Within ωB97X-D3(BJ), the reactant complex (RC) of the oxidative addition RhCl(CO)(g) + HBr(g) → RhHBrCl(CO)(g) (triplet spin state) is found to have a ΔS(298 K, 1 bar) relative to separated reactants of -111.9 J/(mol K), a Hirshfeld group charge Q of the atoms originating from the first reactant of -0.08 e and a net spin population on the first reactant fragment of 1.90. Within ωB97X-D3(BJ), the reactant complex of the gas-phase reaction Ru(C2H5)Cp(CO)2 + Si(NH2)(OSiH3)3 → Ru(NHSi(OSiH3)3)Cp(CO)2 + C2H6 (singlet; second reactant: a molecular model of an amino group on oxide; surface modeled: silicon oxynitride) is found to have a ΔS(298 K, 1 bar) relative to separated reactants of -200.5 J/(mol K) and a Hirshfeld group charge Q of the atoms originating from the first reactant of 0.03 e. Within ωB97X-D3(BJ), the reactant complex of the gas-phase protolysis VOCl3 + N2H4 → VO(NH2NH)Cl2 + HCl (singlet) is found to have a ΔS(298 K, 1 bar) relative to separated reactants of -158.8 J/(mol K) and a Hirshfeld group charge Q of the atoms originating from the first reactant of -0.29 e. the reactant complex of the gas-phase ligand exchange NbH3Cp2 + AlCl3 → NbH2Cp2Cl + AlHCl2 (total electron spin 0) was studied in ωB97X-D3(BJ), where its ΔS(298 K, 1 bar) relative to separated reactants equals -170.8 J/(mol K), its additional inter-reactant Nb–Al bond distance equals 3.22 Å, its Mayer bond index of the additional Nb–Al bond joining the two reactants equals 0.30 and its Hirshfeld group charge Q of the atoms originating from the first reactant equals 0.37 e. Within ωB97X-D3(BJ), an intermediate of the gas-phase ligand exchange Cu(P(CH3)3)(acac) + Al(CH3)3 → Cu(P(CH3)3)(CH3) + Al(acac)(CH3)2 (singlet, with both the old and the new bonds, off the path; acac: acetylacetonate) is found to have a ΔS(298 K, 1 bar) relative to separated reactants of -200.1 J/(mol K) and a Hirshfeld group charge Q of the atoms originating from the first reactant of 0.30 e. a gas-phase VOCl₃ + BCl₃ → V(BCl₂O)Cl₄ addition intermediate (in the singlet state, with the new bonds and those yet to be cleaved) was studied in ωB97X-D3(BJ), where its ΔS(298 K, 1 bar) relative to separated reactants equals -163.0 J/(mol K) and its Hirshfeld group charge Q of the atoms originating from the first reactant equals 0.08 e. the reactant complex of the gas-phase reaction Ru(C2H5)Cp(CO)2 + HOSiH2OSiH2OH → Ru(OSiH2OSiH2OH)Cp(CO)2 + C2H6 (singlet; path: proton relay through the neighboring OH; second reactant: a molecular model of a pair of neighbouring silanols; surface modeled: silica) was studied in ωB97X-D3(BJ), where its ΔS(298 K, 1 bar) relative to separated reactants equals -179.9 J/(mol K) and its Hirshfeld group charge Q of the atoms originating from the first reactant equals 0.04 e. a reaction intermediate of NbHCl₄ + BH₃ → NbH₂Cl₃ + BH₂Cl (ligand exchange, gas phase) (in the singlet state, with the new bonds and those yet to be cleaved) was studied in ωB97X-D3(BJ), where its ΔS(298 K, 1 bar) relative to separated reactants equals -154.3 J/(mol K), its additional inter-reactant Nb–B bond distance equals 2.33 Å, its Mayer bond index of the additional Nb–B bond joining the two reactants equals 0.41, its additional inter-reactant Nb–H bond distance equals 2.14 Å, its Mayer bond index of the additional Nb–H bond joining the two reactants equals 0.21 and its Hirshfeld group charge Q of the atoms originating from the first reactant equals 0.12 e. an intermediate of the gas-phase ligand exchange AlH(CH3)2 + Al(N(CH3)2)3 → AlH(N(CH3)2)(CH3) + Al(N(CH3)2)2(CH3) (in the singlet state, with the new bonds and those yet to be cleaved) was studied in ωB97X-D3(BJ), where its ΔS(298 K, 1 bar) relative to separated reactants equals -199.8 J/(mol K), its Al-Al bond length for the extra bond linking the two reactants equals 2.66 Å, its aluminum–aluminum Mayer bond order for the additional bond joining the two reactants equals 0.17 and its Hirshfeld group charge Q of the atoms originating from the first reactant equals -0.02 e. the reactant complex of the gas-phase protolysis SnCl4 + HN(CH3)2 → Sn(N(CH3)2)Cl3 + HCl (singlet) was studied in ωB97X-D3(BJ), where its ΔS(298 K, 1 bar) relative to separated reactants equals -163.3 J/(mol K) and its Hirshfeld group charge Q of the atoms originating from the first reactant equals -0.26 e. Within ωB97X-D3(BJ), the reactant complex of the gas-phase oxidative addition Pt(CH3)2 + H2S → PtH(CH3)2(SH) (singlet) is found to have a ΔS(298 K, 1 bar) relative to separated reactants of -141.4 J/(mol K) and a Hirshfeld group charge Q of the atoms originating from the first reactant of -0.17 e. the product complex of the gas-phase protolysis Ir(CH2CHCHCH2)Cp + CH3OH → Ir(CH2CHCHCH2)(CH3O) + CpH (total electron spin 0) was studied in ωB97X-D3(BJ), where its ΔS(298 K, 1 bar) relative to separated reactants equals -160.3 J/(mol K) and its Hirshfeld group charge Q of the atoms originating from the first reactant equals 0.17 e. the reactant complex of the gas-phase protolysis Ta(NH2)F4 + NH3 → Ta(NH2)2F3 + HF (singlet) was studied in ωB97X-D3(BJ), where its ΔS(298 K, 1 bar) relative to separated reactants equals -134.8 J/(mol K) and its Hirshfeld group charge Q of the atoms originating from the first reactant equals -0.28 e. Within ωB97X-D3(BJ), the product complex of the gas-phase protolysis InF2I + HI → InFI2 + HF (singlet) is found to have a ΔS(298 K, 1 bar) relative to separated reactants of -139.3 J/(mol K), an additional inter-reactant F–H bond distance of 1.50 Å, a Mayer bond index of the additional F–H bond joining the two reactants of 0.17 and a Hirshfeld group charge Q of the atoms originating from the first reactant of -0.06 e. Within ωB97X-D3(BJ), an intermediate of the gas-phase ligand exchange WO2Cl2 + BBr3 → WO2BrCl + BBr2Cl (singlet, with both the old and the new bonds) is found to have a ΔS(298 K, 1 bar) relative to separated reactants of -165.5 J/(mol K) and a Hirshfeld group charge Q of the atoms originating from the first reactant of 0.04 e. the reactant complex of the gas-phase abstraction Cu(P(CH3)3)(acac) + NH2 → Cu(CH3C(O)CHC(CH2)O)(P(CH3)3) + NH3 (doublet; acac: acetylacetonate) was studied in ωB97X-D3(BJ), where its ΔS(298 K, 1 bar) relative to separated reactants equals -154.4 J/(mol K), its additional inter-reactant Cu–N bond distance equals 1.89 Å, its Mayer bond index of the additional Cu–N bond joining the two reactants equals 0.87, its Hirshfeld group charge Q of the atoms originating from the first reactant equals 0.35 e and its net spin population on the first reactant fragment equals 0.78. the reactant complex of the gas-phase protolysis IrCl(CO)3 + (CH3)3CNH2 → Ir((CH3)3CNH)(CO)3 + HCl (singlet) was studied in ωB97X-D3(BJ), where its ΔS(298 K, 1 bar) relative to separated reactants equals -169.5 J/(mol K) and its Hirshfeld group charge Q of the atoms originating from the first reactant equals -0.22 e. the reactant complex of the gas-phase protolysis SiH(N(CH3)2)3 + HCl → SiHCl(N(CH3)2)2 + HN(CH3)2 (singlet) was studied in ωB97X-D3(BJ), where its ΔS(298 K, 1 bar) relative to separated reactants equals -142.1 J/(mol K) and its Hirshfeld group charge Q of the atoms originating from the first reactant equals 0.43 e. Within ωB97X-D3(BJ), the exit-channel complex of the gas-phase Ta(CH₃)₂F₃ + Al(CH₃)₃ → Ta(CH₃)₃F₂ + Al(CH₃)₂F ligand exchange (total electron spin 0) is found to have a ΔS(298 K, 1 bar) relative to separated reactants of -190.2 J/(mol K), an additional inter-reactant F–Al bond distance of 1.84 Å, a Mayer bond index of the additional F–Al bond joining the two reactants of 0.52 and a Hirshfeld group charge Q of the atoms originating from the first reactant of -0.01 e. Within ωB97X-D3(BJ), the reactant complex of the gas-phase oxygen transfer Ir(C2H4)(acac) + N2O → IrO(C2H4)(acac) + N2 (singlet; acac: acetylacetonate) is found to have a ΔS(298 K, 1 bar) relative to separated reactants of -163.2 J/(mol K), a length of the shorter additional bond between the reactants (Ir-N) of 1.94 Å, an Ir–N Mayer bond order (shorter extra bond linking the reactants) of 0.69, a length of the longer additional bond between the reactants (Ir-N) of 3.05 Å, an Ir–N Mayer bond order (longer extra bond linking the reactants) of 0.12 and a Hirshfeld group charge Q of the atoms originating from the first reactant of -0.06 e. Within ωB97X-D3(BJ), the reactant complex of the gas-phase abstraction Pt(acac)2 + CH3 → Pt(CH3C(O)CHC(CH2)O)(acac) + CH4 (doublet; acac: acetylacetonate) is found to have a ΔS(298 K, 1 bar) relative to separated reactants of -76.3 J/(mol K), a Hirshfeld group charge Q of the atoms originating from the first reactant of 0.02 e and a net spin population on the first reactant fragment of 0.02. the reactant complex of the gas-phase abstraction Cu(dmap)2 + OH → Cu(CH3N(CH3)CHCH(CH3)O)(dmap) + H2O (singlet; dmap: 1-dimethylamino-2-propoxide) was studied in ωB97X-D3(BJ), where its ΔS(298 K, 1 bar) relative to separated reactants equals -164.4 J/(mol K), its additional inter-reactant Cu–O bond distance equals 1.80 Å, its Mayer bond index of the additional Cu–O bond joining the two reactants equals 1.04 and its Hirshfeld group charge Q of the atoms originating from the first reactant equals 0.28 e.